Na3Ga3Te2O12 garnet / TASK / computed excess of the least direct gap over the band gap in TASK 0.00 eV